First-principles data

At the PBEsol on rescaled r2SCAN geometries level, Ta$_{5}$N$_{6}$ in P6$_{3}$/mcm, No. 193 shows a ΔE$_{f}$ of -1.3 eV per atom.

At the RPBE on r2SCAN geometries level, RhSi in Pnma, No. 62 shows a ΔE$_{f}$ of -0.8 eV per atom. Measurements on RhSi (P213) find a formation enthalpy of -0.63312 eV/atom.